Computed values

luzonite Ga0.75Al0.25As, silver dopant on a gallium site, alloy with ordered site occupancies by DFT (r2SCAN) (remark: this charge state isn't settled) → silver Bader net charge at a total defect charge of 0 0.11 e